Formula  Space group  System  Method  Result
CrCuO₄  P2₁/m  -  r2SCAN+rVV10  max. atomic moment 0.60 μB; saturation magnetisation μ_0M_s 0.00 T; lowest energy among non-FM spin configurations, referenced to FM -50 meV per magnetic atom
CO₄SF₂  Cmm2  (101) face  r2SCAN+rVV10  γ_surf 0.13 J/m2
Y₄Sb₃Te  Pmmm  -  r2SCAN+rVV10  V/N 29.4 Å^3/atom
La2O(CO3)2  P42/m  -  r2SCAN+rVV10  magnetization M 0.00 Bohr magnetons per atom